- Li$_3$NbPd$_2$ (P4/mmm): r²SCAN net magnetic moment 0.0 μB/atom
- LuNiGa$_4$ (Cmcm): GGA-PBEsol net magnetic moment 0.0 μB/atom
- In$_2$Al$_2$Si$_3$O$_{10}$ (Fdd2): r2SCAN+rVV10 net magnetic moment 0.0 μB/atom
- Cs$_2$NaCoF$_6$ (Fm$\bar{3}$m): r2SCAN+rVV10 net magnetic moment 0.0 μB/atom